Calculations on F⁻ attack on a Si(GeH3)(OH)2-GeH3 cluster representing SiGe with Si–Ge bond rupture in aqueous medium (with 4 extra explicit water molecules and 1 M etchant, via an associative route) with ωB97M-V/SMD//B3LYP-D4 (remark: this method missed its lab check) yield a Gibbs energy of the product complex relative to the separated reactants (25 °C) of -72.5 kJ/mol. With r²SCAN-D4/SMD//B3LYP-D4, we obtain for the Si-N cleavage reaction in silicon nitride wet etching by aqueous HF2⁻ (model cluster Si(OH)3-NH2) (with 1 more explicit water and 1 M etchant, adduct-forming associative path) (remark: this method missed its lab check; with so few waters the separated reactants lie too high, so the etchant seems too reactive) a Gibbs energy of the product complex relative to the separated reactants (25 °C) of -56.2 kJ/mol. With r²SCAN-D4/SMD//B3LYP-D4, we obtain for the cleavage of the Si–O bond in Si(OH)3-OH by aqueous NH3 (with 3 extra explicit water molecules and 1 M etchant, via an associative route) (remark: this method missed its lab check) a Gibbs energy of the product complex relative to the separated reactants (25 °C) of 72.3 kJ/mol. Calculations on the aqueous cleavage of the Si-N bond of Si(NHSiH3)F2-NHSiH3 (a cluster model of silicon nitride) by H2PO4⁻ (3 further explicit waters, etchant at 1 mol/L, associative path) with LC-ωPBE-D3(BJ)/SMD//B3LYP-D4 (remark: this method missed its lab check) yield a Gibbs energy of the product complex relative to the separated reactants (25 °C) of -38.6 kJ/mol. With ωB97M-V/C-PCM//B3LYP-D4, we obtain for acid hydrolysis of the Si–N bond in the SiCN cluster model SiF3-NHCH3 by aqueous H3O⁺ (with 3 extra explicit water molecules and 1 M etchant, via an associative route) (remark: this method missed its lab check; probably too high, as the hydronium must stay beside the bond) a Gibbs energy of the product complex relative to the separated reactants (25 °C) of -67.2 kJ/mol. With LC-ωPBE-D3(BJ)/SMD//B3LYP-D4, we obtain for the aqueous cleavage of the Sn-O bond of Sn(OH)3-OSn(OH)3 (a cluster model of SnO2) by H2SO4 (3 further explicit waters, etchant at 1 mol/L, its parts already together, a path on which the metal first binds the new group) (remark: this method missed its lab check; includes the metal's uptake of water; the metal may hold too few waters; forms with a further bridge, which can be much lower, were left out) a Gibbs energy of the product complex relative to the separated reactants (25 °C) of -101.9 kJ/mol. With ωB97M-V/SMD//B3LYP-D4, we obtain for the breaking of the Ti-O bond in a cluster model of TiO2, Ti(OH)3-OTi(OH)3, on reaction with HF2⁻ in the aqueous phase (2 additional explicit H₂O, etchant at 1 mol L⁻¹, path starting with binding of the new group at the metal center) (remark: this method missed its lab check; includes the metal's uptake of water; the metal may hold too few waters; forms with a further bridge, which can be much lower, were left out) a Gibbs energy of the product complex relative to the separated reactants (25 °C) of -30.3 kJ/mol. Calculations on the aqueous cleavage of the Si-H bond of SiH(OH)2-H by OH⁻ (3 further explicit waters, etchant at 1 mol/L, associative path) with ωB97M-V/SMD//B3LYP-D4 (remark: this method missed its lab check) yield a Gibbs energy of the product complex relative to the separated reactants (25 °C) of -101.4 kJ/mol.